[SevenNet-0+D3(BJ) (machine-learned potential)] AlB3N2P2 (Cm): bulk modulus B = 74 GPa